{"compound": "Ni2CuAuS8", "space_group": "C2/m", "method": "r²SCAN+rVV10", "S-site bond length averaged over the 3 nearest neighbours [Å]": 2.262}
{"compound": "AlGa3Sn4S4", "space_group": "Pm", "method": "r²SCAN+rVV10", "S-site bond length averaged over the 3 nearest neighbours [Å]": 2.299}
{"compound": "WAlS4", "space_group": "C2/m", "method": "DFT-r2SCAN", "S-site bond length averaged over the 3 nearest neighbours [Å]": 2.441}
{"compound": "MoS2", "space_group": "C2/m", "method": "r²SCAN+rVV10", "S-site bond length averaged over the 3 nearest neighbours [Å]": 2.433}
{"compound": "VTaS4", "space_group": "P2/c", "method": "DFT-PBEsol", "S-site bond length averaged over the 3 nearest neighbours [Å]": 2.381}